Task: estimate the r²SCAN+SOC result for the ScMo5 (100) surface (Cmmm) (11.1-Å-thick slab).
Answer: specific surface energy 2.53 J/m²

Task: estimate the DFT (r2SCAN) result for the BaReF6 (11-20) surface (R-3m) (3.7-Å-thick slab).
Answer: specific surface energy 0.29 J/m²

Q: What does PET-OMat-S (machine-learned potential) give for Hg incorporated on the B sublattice (HgB) in Mg3BN3 (P4/mmm) (1 of 8 replaced)?
A: The energy of substitution is 4.78 eV.

Task: estimate the DFT-PBEsol result for a neutral C interstitial in TiCo2Al5 (I4/mmm) (32-atom cell).
Answer: density of states within about 0.4 eV of the Fermi energy 0.445 states/eV per atom

Task: estimate the HSE06+D3 result for a 2D sheet of ordered InSe0.75S0.25 (Pm) (2-layer slab).
Answer: calculated energy band gap 1.94 eV

Task: estimate the DFT (r2SCAN) result for Ga substituting for Si in Ti2CSi (P63/mmc) (1 in 8).
Answer: density of states within about 0.4 eV of the Fermi energy 0.361 states/eV per atom

Task: estimate the DFT (r2SCAN) result for ZrTiAg (Cm).
Answer: density of states within about 0.4 eV of the Fermi energy 0.763 states/eV per atom

Q: What does DFT-PBEsol give for Cd incorporated on the Al sublattice (CdAl) (8-fold site) in NbCo2Al3 (P4/mmm) (1 of 12 replaced)?
A: The energy of substitution is 2.34 eV.

Task: estimate the MS1 result for the alpha-Cr (311) surface (4.7-Å-thick slab) (remark: doubtful: it includes the strain energy of another functional's geometry).
Answer: specific surface energy 3.02 J/m²
Measurements on Cr (bcc, Im-3m) find a mean surface energy of 2.2 J/m².

Q: What does hybrid DFT (HSE06) give for the Fe2Al (101) surface (I4/mmm) (13.6-Å-thick slab) (remark: doubtful: it includes the strain energy of another functional's geometry)?
A: The specific surface energy is 1.91 J/m².

Task: estimate the HSEsol result for the (010) surface of NiCu4Al2 (Cm) (5.4 Å film) (remark: doubtful: it includes the strain energy of another functional's geometry).
Answer: specific surface energy 1.77 J/m²

Q: What does DFT-PBEsol give for Gd incorporated on the Nb sublattice (GdNb) in fergusonite YNbO4 (1 of 4 replaced)?
A: The total spin moment per cell is 5 μB and the max. atomic spin moment ms is 6.752 μB.